DFT results

Q: What does HSE06 on r2SCAN geometries give for Sb dopant on the Ge lattice site at the Shockley partial with 90° between its line and Burgers vector in germanium (space group #227) (Burgers vector 1/6⟨112⟩, line along ⟨110⟩, glide plane (111), core structure: glide set, with the single-period reconstruction, one defect per 16.1 Å of line) (remark: not checked against measurements; an electronic state is unsure)?
A: The lowest-formation-energy charge state in the dislocation core, EF at midgap is -1 e, the ground-state charge of the defect in bulk material away from the dislocation, EF at the middle of the band gap is 1 e, the ε(+1/0) − E_VBM,bulk at the core is 0.28 eV and the ε(0/-1) − E_VBM,bulk at the core is 0.35 eV.

Task: estimate the PBEsol on r2SCAN geometries result for interstitially incorporated Ge in H-containing amorphous SiBCN (8% H) (EF at midgap) (remark: not checked against measurements; the glass is a bond-switching model; no lower charge was tried; the guest binds to a flaw of the glass in some cells; this method may prefer other sites).
Answer: stable charge state q 0.00 e

Q: What does HSE06 on r2SCAN geometries give for F interstitial at the P-core 90° Shockley partial dislocation in indium(III) phosphide (space group #216) (Burgers vector 1/6⟨112⟩, line along ⟨110⟩, glide plane (111), core structure: glide set, with the double-period reconstruction, one defect per 16.7 Å of line) (remark: not checked against measurements)?
A: The lowest-formation-energy charge state in the dislocation core, EF at midgap is -1 e, the ground-state charge of the defect in bulk material away from the dislocation, EF at the middle of the band gap is -1 e and the ε(+1/-1) − E_VBM in the bulk is 0.38 eV.

Task: estimate the HSE06 on r2SCAN geometries result for an extra Ni atom in amorphous Al3O3N (Fermi level at mid-gap) (remark: not checked against measurements; a learned potential made the glass).
Answer: stable charge state q 1 e

Q: What does HSE06 on r2SCAN geometries give for the V_Al defect at the 30° Shockley partial with Al core in aluminium arsenide (space group #216) (Burgers vector 1/6⟨112⟩, line along ⟨110⟩, glide plane (111), core structure: glide set, with its core atoms paired along the line, one defect per 16.1 Å of line) (remark: not checked against measurements)?
A: The lowest-formation-energy charge state in the dislocation core, EF at midgap is 1 e, the ground-state charge of the defect in bulk material away from the dislocation, EF at the middle of the band gap is -2 e, the ε(+3/+1) − E_VBM in the bulk is 0.50 eV, the ε(+1/-1) − E_VBM in the bulk is 0.79 eV, the ε(-1/-2) − E_VBM in the bulk is 1.03 eV and the ε(-2/-3) − E_VBM in the bulk is 1.37 eV.

Task: estimate the r2SCAN+rVV10 on r2SCAN geometries result for an La atom dissolved interstitially in amorphous Ta₃N₅ (EF at midgap) (remark: not checked against measurements; a learned potential made the glass).
Answer: stable charge state q 3 e

Task: estimate the r²SCAN result for an interstitial Mn solute atom in hydrogenated amorphous silicon carbonitride SiCN:H (39% H) (EF at midgap) (remark: not checked against measurements; the glass is a bond-switching model; no lower charge was tried).
Answer: stable charge state q 0.00 e

Task: estimate the DD-PBE0 on r2SCAN geometries result for an interstitial Mn impurity in hydrogenated silicon nitride dielectric (amorphous SiN:H, [H] = 20 at.%) (EF at midgap) (remark: not checked against measurements; the glass is a bond-switching model; no lower charge was tried; the guest binds to a flaw of the glass in some cells).
Answer: stable charge state q 0.00 e

Task: estimate the r²SCAN result for an Y atom dissolved interstitially in amorphous ZrO₂ (EF at midgap) (remark: not checked against measurements; a learned potential made the glass).
Answer: stable charge state q 3 e

Q: What does HSE06 on r2SCAN geometries give for the C vacancy at the Si core of the basal 90° Shockley partial in SiC (space group P63mc) (4H polytype, Burgers vector 1/3⟨1-100⟩, line along ⟨11-20⟩, glide plane (0001), core structure: glide set, with the single-period reconstruction, one defect per 12.3 Å of line) (remark: not checked against measurements)?
A: The lowest-formation-energy charge state in the dislocation core, EF at midgap is 0.00 e, the ground-state charge of the defect in bulk material away from the dislocation, EF at the middle of the band gap is 2 e, the ε(+2/+1) − E_VBM,bulk at the core is 1.06 eV, the ε(+1/0) − E_VBM,bulk at the core is 1.16 eV, the ε(0/-1) − E_VBM,bulk at the core is 2.29 eV and the ε(+2/+1) − E_VBM in the bulk is 1.67 eV.

Task: estimate the PBEsol on r2SCAN geometries result for an Cr atom dissolved interstitially in amorphous InGaZnO₄ (EF at midgap) (remark: not checked against measurements; a learned potential made the glass; an electronic state is unsure).
Answer: stable charge state q 4 e

Task: estimate the PBEsol on r2SCAN geometries result for an Zn atom dissolved interstitially in amorphous Zn₂SiO₄ (EF at midgap) (remark: not checked against measurements; a learned potential made the glass).
Answer: stable charge state q 2 e

Task: estimate the HSE06 on r2SCAN geometries result for interstitial Ni at the perfect screw dislocation in GaP (space group F-43m) (Burgers vector 1/2⟨110⟩, line along ⟨110⟩, core structure: glide set, reconstructed with a double period, one defect per 15.4 Å of line) (remark: not checked against measurements).
Answer: lowest-formation-energy charge state in the dislocation core, EF at midgap 0.00 e, ground-state charge of the defect in bulk material away from the dislocation, EF at the middle of the band gap 0.00 e, ε(0/-2) − E_VBM,bulk at the core 1.60 eV and ε(+1/0) − E_VBM in the bulk 0.70 eV

Q: What does DD-PBE0 on r2SCAN geometries give for an Li atom dissolved interstitially in amorphous TiSi₂O₆ (EF at midgap) (remark: not checked against measurements; a learned potential made the glass)?
A: The stable charge state q is 1 e.

Q: What does r²SCAN give for an Mo atom dissolved interstitially in amorphous Al₂SiO₅ (EF at midgap) (remark: not checked against measurements; a learned potential made the glass; a higher charge may be more stable)?
A: The stable charge state q is 2 e.

Q: What does HSE06 on r2SCAN geometries give for Si-site W impurity at the Frank partial bounding an extrinsic stacking fault in elemental silicon (space group #227) (Burgers vector 1/3⟨111⟩, line along ⟨110⟩, fault plane (111), core structure: 5/7 ring, with every atom fourfold, one defect per 15.4 Å of line) (remark: not checked against measurements)?
A: The lowest-formation-energy charge state in the dislocation core, EF at midgap is 0.00 e, the ground-state charge of the defect in bulk material away from the dislocation, EF at the middle of the band gap is 0.00 e, the ε(0/-1) − E_VBM,bulk at the core is 0.75 eV and the ε(0/-1) − E_VBM in the bulk is 1.11 eV.